* rhombohedral Pb$_3$Bi$_2$S$_6$ (R$\bar{3}$m): SCAN+rVV10 calculated band gap 0.9 eV
* monoclinic InGaAs$_2$ (Cm): HSE06 hybrid DFT calculated band gap 0.8 eV [measured: Ga0.5In0.5As (alloy, F-43m): band gap 0.75 eV]
* Sc2CF2 (P-3m1): DFT (PBEsol) calculated band gap 0.9 eV
* orthorhombic Ta$_2$SiGe (Cmmm): r2SCAN+rVV10 calculated band gap 0.0 eV
* NiAuPb2 (P-3m1), -2.4% biaxial strain in the (10-10) plane: HSE06 hybrid DFT calculated band gap 0.0 eV
* Pb2GaNbO6 (P4/mmm): HSE06 hybrid DFT calculated band gap 2.2 eV
* MgTe (R3m), at 0.5 GPa: r2SCAN meta-GGA calculated band gap 3.2 eV [measured: MgTe (phase not stated) at ambient pressure: band gap 3.5 eV (approximate)]
* ZnGaNO (Pmc21), on the lattice of ZnAlNO: r2SCAN meta-GGA calculated band gap 1.9 eV
* rhombohedral La$_2$AlGaO$_6$ (R$\bar{3}$): PBEsol+SOC calculated band gap 4.2 eV
* rhombohedral Mg$_4$ZnTe$_5$ (R3m): r2SCAN+D4 calculated band gap 2.1 eV
* BaAg2SiSe4 (I-42m), +1.5% biaxial strain in the (001) plane: MS-B86bl calculated band gap 0.4 eV [measured: unstrained BaAg2SiSe4 (tetragonal, I-42m): band gap 1.83 eV]
* monoclinic KRbLaYTe$_4$ (P2/m), -1.6% biaxial strain in the (001) plane: DD-RSH-CAM calculated band gap 2.4 eV